Relaxed structures from a DFT study of Mg on Al's site at the Al core of the 30° Shockley partial in AlAs (F-43m)

They can include metastable forms and reference structures, such as a clean host or a free molecule. Learned potentials proposed many of the starting structures, and made any amorphous part.

The defect in the dipole's cell (Al287As288Mg, charge +2, net moment 1 μB), relaxed in r2SCAN:
576
Lattice="21.4726 -19.6914 0.9582 20.3661 19.6914 -0.876 0 0 16.0645" pbc="T T T"
As 12.513 9.412 -0.371
Al 14.849 10.224 -0.258
Al 28.766 10.241 -0.312
As 17.217 6.141 -0.2
As 24.184 6.134 -0.161
Al 19.539 6.953 -0.165
Al 26.489 6.96 -0.215
As 19.512 9.41 -0.189
As 26.462 9.411 -0.231
Al 21.831 10.225 -0.182
As 14.872 12.692 -0.243
As 21.833 12.684 -0.156
Al 17.207 13.508 -0.169
Al 24.147 13.5 -0.184
As 21.942 2.856 -0.074
Al 17.286 3.687 -0.129
Al 24.245 3.68 -0.092
As 17.268 15.973 -0.091
As 24.17 15.958 -0.114
Al 19.607 16.806 -0.064
Al 15.24 0.416 0.045
As 12.996 -0.46 0.126
As 19.764 -0.415 0.062
Al 22.071 0.402 0.057
Al 29.014 0.434 0.068
Al 19.903 -2.87 0.174
Al 13.017 -2.922 0.278
Al 26.904 -2.882 0.258
As 29.341 -6.964 0.396
As 31.702 -3.606 0.408
Al 10.744 -6.304 0.458
Al 31.667 -6.103 0.489
As 10.779 -3.895 0.464
As 8.402 -7.012 0.589
Al 6.103 -2.9 0.702
Al 34.095 -2.886 0.767
As 6.15 -0.429 0.84
Al 3.912 0.444 0.942
As 34.44 -0.476 1.038
As 41.266 -0.421 1.037
Al 38.968 0.415 1.084
As 4.238 2.885 1.193
Al 6.599 3.683 1.265
Mg 32.237 0.624 1.367
Al 34.573 3.808 1.426
As 6.654 6.143 1.371
As 34.61 6.241 1.485
As 32.28 3.101 1.648
Al 9 6.925 1.556
Al 11.344 10.249 1.615
As 11.442 2.817 1.664
As 13.707 6.136 1.713
Al 29.953 7.016 1.667
As 29.941 9.457 1.679
As 9.597 -0.614 1.75
Al 13.765 3.677 1.789
Al 27.698 3.705 1.849
As 27.661 6.157 1.786
Al 16.038 6.952 1.793
Al 23.02 6.951 1.844
As 16.021 9.414 1.763
As 22.991 9.407 1.823
Al 18.348 10.227 1.816
Al 25.303 10.223 1.785
As 18.363 12.689 1.84
As 25.298 12.677 1.808
As 18.458 2.861 1.903
As 25.413 2.857 1.922
Al 20.773 3.679 1.921
As 20.706 6.134 1.851
Al 20.687 13.508 1.86
As 20.738 15.97 1.936
Al 23.06 16.804 1.92
Al 21.083 -15.984 2.145
As 16.309 -0.414 2.108
As 23.26 -0.423 2.072
As 30.116 -0.443 2.124
Al 11.787 0.403 2.053
Al 18.612 0.41 2.069
Al 25.559 0.403 2.06
As 18.763 -16.816 2.173
As 21.145 -13.526 2.232
Al 23.47 -12.71 2.246
As 21.082 -3.69 2.19
Al 16.44 -2.87 2.212
Al 23.397 -2.879 2.201
Al 16.553 -12.661 2.285
As 23.489 -10.25 2.28
As 16.541 -10.214 2.32
Al 18.856 -9.409 2.278
Al 25.816 -9.443 2.328
As 18.827 -6.955 2.266
As 25.805 -6.982 2.305
Al 14.183 -6.161 2.345
Al 21.143 -6.146 2.254
As 14.142 -3.704 2.305
As 28.091 -3.717 2.297
Al 30.405 -2.862 2.345
Al 28.131 -6.175 2.38
Al 9.565 -3.014 2.39
As 30.494 -10.287 2.474
Al 11.895 -9.442 2.455
As 11.881 -6.998 2.489
As 32.835 -6.96 2.525
Al 7.239 -6.204 2.607
Al 35.18 -6.183 2.72
As 7.254 -3.755 2.66
Al 7.5 0.414 2.728
As 35.234 -3.717 2.795
Al 37.586 -2.89 2.881
As 2.838 -0.423 2.956
Al 0.55 0.421 3.004
As 37.791 -0.425 3.081
Al 35.518 0.445 3.067
As 7.821 2.823 3.259
As 35.677 2.894 3.394
Al 33.439 7.008 3.517
Al 10.19 3.587 3.606
Al 31.097 3.819 3.643
As 10.182 6.07 3.594
As 12.512 9.41 3.646
As 31.111 6.247 3.673
Al 12.511 6.932 3.699
Al 28.777 10.251 3.699
As 14.945 2.856 3.837
As 17.211 6.133 3.816
Al 26.494 6.968 3.797
As 19.514 9.409 3.826
As 26.47 9.42 3.784
Al 14.847 10.223 3.762
Al 21.834 10.227 3.834
As 14.869 12.692 3.779
Al 17.203 13.505 3.849
Al 24.162 13.511 3.831
As 21.947 2.857 3.94
As 28.854 2.888 3.865
Al 17.276 3.675 3.891
Al 24.248 3.683 3.92
As 24.19 6.137 3.852
Al 19.535 6.949 3.851
As 21.845 12.689 3.858
As 17.258 15.969 3.927
As 24.217 15.975 3.899
Al 19.593 16.801 3.955
As 22.223 -16.811 4.148
As 19.801 -0.419 4.071
As 26.693 -0.43 4.113
Al 15.086 0.409 4.082
Al 22.097 0.404 4.066
Al 28.959 0.438 4.051
Al 17.627 -15.974 4.196
Al 24.557 -15.984 4.166
Al 19.995 -12.697 4.248
As 17.61 -3.694 4.216
As 24.575 -3.7 4.232
Al 19.915 -2.874 4.19
As 12.749 -0.428 4.189
As 17.677 -13.516 4.28
As 24.627 -13.526 4.258
Al 26.961 -12.717 4.328
As 26.992 -10.252 4.349
As 20.004 -10.239 4.283
Al 15.379 -9.421 4.341
Al 22.326 -9.426 4.285
As 15.355 -6.97 4.336
As 22.306 -6.967 4.271
Al 24.629 -6.161 4.3
Al 17.664 -6.149 4.276
Al 12.959 -2.882 4.298
Al 26.895 -2.887 4.271
As 13.07 -10.247 4.431
As 29.335 -6.967 4.412
As 31.675 -3.625 4.411
Al 29.327 -9.445 4.459
Al 10.689 -6.144 4.481
Al 31.663 -6.12 4.504
As 10.646 -3.656 4.494
As 8.395 -6.991 4.603
Al 6.175 -2.899 4.712
Al 34.04 -2.894 4.785
As 6.435 -0.433 4.806
Al 4.095 0.412 4.927
As 34.301 -0.415 5.069
As 41.209 -0.425 5.064
Al 38.924 0.424 5.113
As 4.268 2.868 5.199
Al 6.617 3.673 5.264
Al 34.598 3.776 5.439
As 6.664 6.136 5.375
As 34.591 6.213 5.51
Al 32.235 0.666 5.586
Al 9.005 6.925 5.566
Al 11.346 10.25 5.631
As 11.399 2.787 5.705
As 32.268 3.046 5.661
As 13.696 6.117 5.733
Al 29.944 7.023 5.691
As 29.938 9.461 5.695
Al 13.742 3.652 5.814
As 27.654 6.161 5.805
Al 16.03 6.94 5.809
As 16.019 9.404 5.777
As 22.99 9.404 5.838
Al 18.348 10.222 5.83
Al 25.302 10.219 5.8
As 25.293 12.671 5.828
As 18.464 2.86 5.915
As 25.405 2.859 5.941
Al 20.776 3.678 5.935
Al 27.687 3.711 5.863
As 20.708 6.133 5.866
Al 23.021 6.949 5.858
As 18.366 12.685 5.852
Al 20.691 13.507 5.872
As 20.746 15.968 5.941
Al 23.067 16.808 5.921
As 16.329 -0.421 6.06
As 23.239 -0.426 6.103
As 30.174 -0.417 6.107
Al 18.625 0.408 6.051
Al 25.529 0.406 6.095
As 18.751 -16.81 6.192
Al 21.075 -15.979 6.164
As 21.142 -13.522 6.249
As 21.078 -3.693 6.213
Al 16.44 -2.875 6.212
Al 23.391 -2.881 6.222
Al 16.541 -12.677 6.303
Al 23.467 -12.7 6.264
As 16.533 -10.227 6.342
As 23.491 -10.241 6.296
Al 18.849 -9.416 6.297
Al 25.82 -9.434 6.347
As 18.821 -6.961 6.288
As 25.814 -6.97 6.323
Al 14.186 -6.167 6.344
Al 21.138 -6.15 6.274
As 14.142 -3.712 6.283
As 28.107 -3.688 6.315
Al 11.661 0.389 6.271
Al 11.894 -9.447 6.438
As 11.883 -7.005 6.435
Al 28.142 -6.159 6.397
Al 30.44 -2.881 6.374
As 30.496 -10.287 6.489
As 32.834 -6.957 6.543
Al 7.234 -6.215 6.634
Al 9.538 -3.011 6.627
Al 35.175 -6.165 6.733
As 7.232 -3.771 6.713
As 35.217 -3.686 6.811
Al 37.579 -2.888 6.896
As 2.868 -0.416 6.901
Al 7.372 0.439 6.948
Al 0.573 0.422 6.971
As 37.733 -0.42 7.099
As 9.543 -0.606 7.25
Al 35.455 0.465 7.166
As 7.784 2.858 7.295
As 35.666 2.905 7.435
Al 33.433 7.022 7.541
Al 10.169 3.605 7.635
As 10.175 6.084 7.612
Al 31.089 3.793 7.708
As 31.116 6.227 7.68
Al 12.509 6.935 7.715
As 12.514 9.412 7.661
Al 28.765 10.241 7.716
As 14.968 2.858 7.85
As 17.218 6.139 7.831
Al 26.486 6.961 7.819
As 19.513 9.409 7.842
As 26.462 9.411 7.802
Al 14.849 10.225 7.771
Al 21.832 10.224 7.849
As 14.874 12.695 7.783
Al 24.148 13.499 7.847
As 28.842 2.894 7.88
Al 17.286 3.685 7.903
Al 24.244 3.681 7.942
As 24.182 6.135 7.871
Al 19.54 6.951 7.866
As 21.835 12.682 7.874
Al 17.21 13.506 7.859
As 17.273 15.971 7.931
As 24.172 15.957 7.916
As 21.942 2.855 7.959
Al 19.611 16.805 7.963
As 19.762 -0.416 8.095
As 26.722 -0.425 8.111
Al 15.241 0.416 8.076
Al 22.067 0.401 8.091
Al 28.991 0.459 8.083
As 22.233 -16.811 8.154
Al 17.625 -15.973 8.219
Al 24.567 -15.985 8.169
As 17.591 -3.688 8.234
As 24.58 -3.697 8.248
Al 19.901 -2.871 8.207
As 12.996 -0.461 8.158
As 17.673 -13.517 8.299
As 24.631 -13.526 8.264
Al 19.993 -12.698 8.266
Al 26.968 -12.724 8.337
As 20.006 -10.24 8.3
Al 22.327 -9.426 8.302
As 22.31 -6.967 8.287
Al 24.633 -6.158 8.317
Al 17.653 -6.145 8.294
Al 13.017 -2.923 8.31
Al 26.9 -2.882 8.292
As 26.995 -10.256 8.364
As 13.05 -10.222 8.447
Al 15.368 -9.415 8.359
As 15.339 -6.962 8.356
As 29.337 -6.965 8.43
As 31.685 -3.621 8.444
Al 29.329 -9.446 8.474
Al 10.744 -6.305 8.49
Al 31.665 -6.119 8.524
As 10.779 -3.896 8.496
As 8.401 -7.012 8.619
Al 6.104 -2.9 8.731
Al 34.046 -2.86 8.823
As 6.154 -0.428 8.869
Al 3.918 0.445 8.968
As 34.23 -0.386 9.148
As 41.26 -0.42 9.057
Al 38.963 0.419 9.1
As 4.241 2.887 9.223
Al 6.601 3.684 9.297
As 6.656 6.144 9.403
Al 34.575 3.782 9.482
As 34.592 6.218 9.527
Al 9.002 6.926 9.589
Al 11.347 10.248 9.648
As 11.442 2.817 9.697
As 32.257 3.048 9.706
As 13.708 6.136 9.745
Al 29.944 7.024 9.7
As 29.938 9.462 9.708
As 9.598 -0.614 9.781
Al 13.765 3.677 9.821
As 27.656 6.157 9.822
Al 16.039 6.95 9.824
As 16.023 9.411 9.79
Al 18.35 10.226 9.846
Al 25.302 10.224 9.818
As 25.297 12.678 9.841
As 18.458 2.861 9.936
Al 27.696 3.706 9.902
As 20.705 6.134 9.884
Al 23.018 6.952 9.878
As 22.99 9.408 9.856
As 18.366 12.688 9.868
Al 20.69 13.507 9.89
Al 23.063 16.804 9.949
As 25.411 2.86 9.958
Al 20.772 3.679 9.955
As 20.742 15.969 9.963
As 16.308 -0.415 10.14
As 23.255 -0.424 10.107
As 30.122 -0.426 10.12
Al 11.788 0.403 10.085
Al 18.61 0.41 10.101
Al 25.55 0.407 10.101
As 18.762 -16.814 10.203
Al 21.085 -15.982 10.175
As 21.081 -3.692 10.223
Al 16.44 -2.87 10.245
Al 23.395 -2.879 10.237
Al 32.266 0.678 10.155
As 21.145 -13.524 10.263
Al 16.541 -12.675 10.322
Al 23.471 -12.707 10.278
As 23.492 -10.246 10.312
Al 18.85 -9.415 10.311
As 18.824 -6.96 10.299
As 25.812 -6.973 10.339
Al 21.14 -6.148 10.287
As 14.141 -3.704 10.338
As 28.101 -3.694 10.335
As 16.534 -10.225 10.353
Al 25.82 -9.437 10.361
Al 14.182 -6.161 10.377
Al 28.14 -6.162 10.415
Al 9.564 -3.014 10.421
Al 30.427 -2.872 10.395
As 30.496 -10.285 10.507
Al 11.894 -9.442 10.488
As 11.881 -6.998 10.521
As 32.84 -6.959 10.559
Al 7.238 -6.201 10.637
Al 35.184 -6.176 10.742
As 7.253 -3.753 10.691
As 35.243 -3.705 10.81
Al 7.5 0.414 10.759
Al 37.602 -2.895 10.906
As 2.847 -0.424 10.98
Al 0.562 0.423 11.02
As 37.819 -0.434 11.092
Al 35.549 0.418 11.14
As 7.821 2.822 11.291
As 35.686 2.878 11.44
Al 10.19 3.586 11.638
As 10.182 6.07 11.626
Al 33.438 7.013 11.561
Al 31.108 3.852 11.733
As 31.106 6.272 11.699
Al 12.511 6.931 11.731
As 12.513 9.409 11.679
Al 28.772 10.259 11.728
As 17.211 6.134 11.849
Al 26.491 6.968 11.834
As 26.468 9.421 11.816
Al 14.849 10.22 11.787
As 14.874 12.686 11.798
As 14.945 2.856 11.869
As 28.87 2.882 11.903
Al 17.275 3.676 11.924
As 24.187 6.139 11.886
Al 19.535 6.951 11.884
As 19.513 9.41 11.859
Al 21.833 10.229 11.867
As 21.844 12.69 11.891
Al 17.208 13.501 11.878
Al 24.161 13.512 11.864
As 24.215 15.976 11.932
As 21.947 2.858 11.974
Al 24.248 3.685 11.958
As 17.268 15.964 11.953
Al 19.601 16.8 11.981
As 19.798 -0.419 12.104
As 26.7 -0.427 12.139
Al 15.086 0.409 12.114
Al 22.093 0.405 12.101
Al 28.974 0.426 12.126
As 22.228 -16.809 12.175
Al 17.631 -15.974 12.229
Al 24.56 -15.982 12.195
As 17.609 -3.694 12.249
Al 19.914 -2.873 12.223
As 12.749 -0.428 12.222
As 17.676 -13.516 12.313
As 24.629 -13.523 12.288
Al 19.995 -12.697 12.28
As 20.005 -10.238 12.315
Al 22.327 -9.425 12.317
As 22.308 -6.966 12.303
Al 24.632 -6.158 12.334
Al 17.665 -6.148 12.309
As 24.579 -3.698 12.265
Al 12.958 -2.881 12.33
Al 26.898 -2.881 12.315
Al 26.963 -12.713 12.359
As 26.995 -10.247 12.381
Al 15.379 -9.419 12.374
As 15.356 -6.969 12.369
As 29.342 -6.959 12.445
As 31.701 -3.614 12.45
As 13.071 -10.243 12.464
Al 29.33 -9.439 12.491
Al 10.688 -6.141 12.513
Al 31.672 -6.113 12.538
As 10.645 -3.654 12.526
As 8.393 -6.984 12.633
Al 6.174 -2.898 12.745
Al 34.077 -2.887 12.816
As 6.433 -0.433 12.839
Al 4.093 0.413 12.959
As 34.394 -0.436 13.14
As 41.244 -0.428 13.08
Al 38.97 0.427 13.121
Al 32.25 0.684 13.142
As 4.267 2.869 13.231
Al 6.617 3.673 13.296
As 6.664 6.137 13.407
Al 34.596 3.774 13.478
As 34.598 6.214 13.545
Al 9.005 6.926 13.598
As 11.398 2.787 13.738
As 32.284 3.036 13.699
Al 29.935 7.044 13.717
As 29.934 9.478 13.723
Al 11.346 10.251 13.663
Al 13.741 3.652 13.847
As 13.695 6.117 13.766
As 27.655 6.157 13.836
Al 16.03 6.942 13.842
As 16.018 9.406 13.809
Al 25.301 10.221 13.834
As 18.463 2.862 13.948
Al 27.701 3.702 13.905
As 20.707 6.135 13.899
Al 23.02 6.951 13.892
As 22.989 9.406 13.872
Al 18.346 10.223 13.864
As 18.364 12.686 13.887
As 25.292 12.673 13.861
Al 20.688 13.508 13.905
As 25.411 2.861 13.973
Al 20.776 3.679 13.968
As 20.743 15.97 13.977
Al 23.065 16.809 13.955
As 16.328 -0.42 14.093
As 23.242 -0.425 14.132
As 30.269 -0.372 14.133
Al 18.624 0.41 14.085
Al 25.534 0.407 14.124
As 18.762 -16.807 14.22
Al 21.082 -15.976 14.193
As 21.079 -3.692 14.245
Al 16.441 -2.874 14.244
As 21.147 -13.519 14.279
Al 16.544 -12.674 14.339
Al 23.471 -12.697 14.295
As 23.495 -10.238 14.328
Al 18.851 -9.414 14.33
As 18.823 -6.959 14.32
Al 21.14 -6.149 14.306
As 14.143 -3.71 14.314
As 28.127 -3.675 14.348
Al 23.392 -2.88 14.255
Al 11.659 0.389 14.304
As 16.536 -10.224 14.375
Al 25.824 -9.429 14.379
As 25.821 -6.964 14.355
Al 14.187 -6.164 14.376
Al 28.15 -6.147 14.431
Al 30.459 -2.838 14.402
As 30.497 -10.287 14.52
Al 11.894 -9.441 14.47
As 11.883 -6.999 14.466
As 32.837 -6.957 14.576
Al 7.234 -6.215 14.668
As 7.231 -3.77 14.746
Al 9.537 -3.01 14.66
Al 35.185 -6.184 14.757
As 35.247 -3.721 14.824
Al 37.597 -2.888 14.924
As 2.868 -0.416 14.936
Al 0.573 0.422 15.007
Al 7.368 0.439 14.982
As 37.832 -0.427 15.103
Al 35.566 0.442 15.18
As 9.541 -0.605 15.283
As 7.781 2.857 15.328
As 35.684 2.896 15.462
As 10.174 6.083 15.644
Al 33.434 7.032 15.57
Al 10.167 3.605 15.668
Al 31.113 3.823 15.744
As 31.111 6.255 15.691
Al 12.508 6.935 15.747
As 14.968 2.858 15.882
As 28.867 2.885 15.913
As 26.732 -0.425 16.128
As 22.232 -16.811 16.187
Al 17.629 -15.972 16.249
Al 24.566 -15.986 16.202
As 17.682 -13.514 16.33
As 24.631 -13.526 16.297
Al 19.999 -12.696 16.297
As 20.009 -10.238 16.332
Al 22.329 -9.424 16.334
As 22.312 -6.966 16.318
Al 24.634 -6.157 16.348
Al 17.655 -6.142 16.326
As 17.593 -3.686 16.266
As 24.583 -3.696 16.277
Al 26.968 -12.724 16.369
As 26.996 -10.256 16.395
Al 15.371 -9.41 16.39
As 15.341 -6.957 16.387
As 13.053 -10.213 16.477
Al 29.33 -9.444 16.505
